the gas-phase reaction cyclo[C(CH3)(SiCl3)CHCHCHCH] → cyclo[C(CH2)CHCHCHCH] + SiHCl3 was studied in ωB97M-V//PBE0-D3(BJ) (remark: this method missed its lab check on main-group barriers), where its enthalpy of activation at 298 K for a single step equals 342.7 kJ mol⁻¹. Within DFT (r2SCAN), substitutional Mo on Sc sites at the Σ5 (210)[001] STGB in L1₂ Al3Sc (0.89 solute atoms per nm²) (remark: not checked against measurements) is found to have an E_seg (best site, relative to the matching site in bulk Al3Sc, negative if bound) of -0.42 eV.